[HISS+SOC] Ga2Pd3B (No. 25): electronic DOS in a window of about ±0.2 eV centered on the Fermi energy = 0.253 states/eV per atom
[HISS] HfNa2Cs2Te4 (No. 21): calculated lowest direct bandgap = 3.183 eV, hole conductivity effective mass (directional harmonic mean) = 0.953 m_e